Computed values

When an O atom (bonded to 2 In, 1 Ga and 1 Zn; 2.46 Å from the defect) at an O vacancy (charge +2; the missing O was bonded to 2 In and 2 Zn; nearest metals In at 2.4 Å, Zn at 2.4 Å, In at 2.4 Å, Zn at 2.5 Å and Zn at 3.2 Å) in melt-quenched amorphous InGaZnO<sub>4</sub> (quench rate 270 K/ps) is calculated with r2SCAN meta-GGA (remark: not checked against measurements; a learned potential made the glass; without the cell's charged background, about 0.2 eV higher per unit of positive charge; with the core hole its sign may differ), the initial-state ΔBE(O 1s) vs. the O mean in the defect-free film is 0.60 eV and the change in the atom's initial-state O 1s binding energy on introducing the defect is 0.61 eV.